tetragonal Er<sub>3</sub>O<sub>4</sub>I [P4/mmm]
functional: hybrid DFT (HSE06)
remark: 4f levels left out
calculated band gap: 2.81 eV

cubic HfRe(331) surface [Fd-3m]
functional: DFT (PBEsol)
work function: 3.81 eV

cubic PrAlO<sub>3</sub> [Pm-3m]
functional: r2SCAN, with faces that a learned potential relaxed and DFT didn't
formation energy of a 5 nm particle, from slabs that a learned potential relaxed and DFT didn't: -3.388 eV per atom

orthorhombic Sr<sub>5</sub>Ge<sub>2</sub>Te<sub>2</sub> [Cmce]
functional: DFT (r2SCAN)
bulk modulus: 37 GPa

tetragonal Pd<sub>2</sub>CuAg(001) surface [P4/mmm]
functional: r2SCAN+rVV10
surface energy: 1.71 J/m²

tetragonal NaCa<sub>2</sub>NiCl<sub>3</sub> [P4/mmm]
functional: r2SCANh
calculated band gap: 1.74 eV

C15 CuBe<sub>2</sub>
functional: DFT (r2SCAN)
bulk modulus: 146 GPa

tetragonal Sc<sub>5</sub>AgHg<sub>2</sub> [I4/mcm]
functional: DFT (r2SCAN)
remark: the magnetic order is undecided
largest atomic moment: 0.28 μB
magnetisation: 0.16 T
size of the spin polarisation at Fermi level: 0.00 %
lead of parallel spins over the best other order: 3 meV per magnetic atom